Simulation summary

compound & system & theory & result \\
\hline
saddle-point configuration for an inward H hop at the Si-terminated Mo$_{3}$Si(110) surface & H coverage 10.3 nm⁻² (7 per cell), least strongly bound atom between its lowest-energy surface and subsurface (depth ≤ 2.15 Å) sites, others stay on the surface & rev-vdW-DF2 & z(H) − z(top atoms of clean surface) -0.21 angstrom; minimum H–Mo interatomic distance 1.78 angstrom; minimum H–Si interatomic distance 1.80 angstrom; r(H–H) to the nearest neighbouring H atom 1.94 angstrom; distance from H to its nearest H neighbor in the adlayer 1.94 angstrom; net Bader charge of H -0.44 e \\
one H atom in Al(111) (substitutional site, top surface layer) & H sitting off-center within the vacancy, E$_{f}$ of the vacancy included & rev-vdW-DF2 & z(H) − z(top atoms of clean surface) 0.89 angstrom; shift of H from its lattice site 2.10 angstrom; minimum H–Al interatomic distance 1.77 angstrom; net Bader charge of H -0.81 e; Δr$_{max}$ (host atoms) 0.17 angstrom \\